Calculated properties

When CsRbTiTe3 in C2/m is calculated with r²SCAN+rVV10, the shortest Ti–Te bond length is 2.54 Å, the shortest Rb–Te bond length is 3.59 Å and the shortest Cs–Te bond length is 3.83 Å.
When mercury manganese oxide (HgMnO3) in #2 is calculated with r²SCAN+U, the formation energy relative to the convex hull is 44 meV atom⁻¹, the mass density is 8.42 g/cm3 and the formation energy per atom including spin-orbit coupling is -1.251 eV/atom.
When the Pd-Cu-Ag compound PdCu2Ag in #123 is calculated with r2SCAN, the ρ × λ (worst axis) is 11.0 ×10⁻¹⁶ Ω m².
When the Mg-Ru-Sn compound Mg2Ru2Sn in #127 is calculated with r2SCAN, the average volume of magnesium atoms by Bader partitioning is 6.3 Å3, the average volume of ruthenium atoms by Bader partitioning is 27.2 Å3 and the average volume of tin atoms by Bader partitioning is 24.4 Å3.
When KCu2H3P2O8F2 in #12 is calculated with r²SCAN+U, the 3p-projected electron count per P site in the occupied bands is 1.1, the normalized first moment of the occupied P 3p projected density of states about the VBM is -5.30 eV, the 2p-projected electron count per O site in the occupied bands is 5.1, the normalized first moment of the occupied O 2p projected density of states about the VBM is -3.30 eV, the 2p-projected electron count per F site in the occupied bands is 5.6 and the normalized first moment of the occupied F 2p projected density of states about the VBM is -5.66 eV.
We ran r2SCAN on the Mg-In-Sn compound Mg2In3Sn4 in #12 and found that its plasma frequency is 5.18 eV, its rms band velocity at the Fermi level is 8.98 ×10⁵ m/s, its resistivity–mean free path product (ρλ) is 17.6 ×10⁻¹⁶ Ω m², its smallest intraband plasma frequency is 3.46 eV, its Drude plasma energy (maximum over directions) is 6.59 eV and its best-axis ρλ is 11.6 ×10⁻¹⁶ Ω m².
When the Sc-Mg-Rh-Ga compound ScMgRhGa in #216 is calculated with r2SCAN, the C11 is 131 GPa, the C12 is 92.0 GPa and the C44 is 63.9 GPa.
When chromium tin selenide (CrSnSe2) in #1 is calculated with HSE06, the calculated E_g^dir is 1.40 eV and the calculated energy gap including spin-orbit interaction is 1.19 eV.
When Sr2PtIrO6 in C2/m is calculated with r²SCAN shifted to the HSE06 gap, the long-wavelength limit of the optical refractive index n_∞ is 3.23, the high-frequency dielectric constant ε_∞ is 10.4, the RI at 589 nm is 2.27, the Δn (long-wavelength limit) is 0.957, the birefringence at 589 nm is 0.455 and the direct-transition absorption onset at α = 1 × 10⁴ cm⁻¹ is 1.22 eV.
We ran r2SCAN on RhRuF6 in P312 and found that its net spin moment is 0.00 μB/atom.
When Be4H7F in #31 is calculated with r2SCAN, the m_e*[001] is 0.30 m0, the effective electron mass in the b direction is 3.6 m0 and the a-axis electron effective mass is 7.6 m0.
When calcium zinc silicide (CaZnSi2) in #63 is calculated with r2SCAN, the plasma frequency is 4.64 eV, the rms band velocity at the Fermi level is 8.33 ×10⁵ m/s, the resistivity–mean free path product (ρλ) is 21.1 ×10⁻¹⁶ Ω m², the smallest intraband plasma frequency is 1.92 eV, the Drude plasma energy (maximum over directions) is 5.64 eV and the best-axis ρλ is 15.2 ×10⁻¹⁶ Ω m².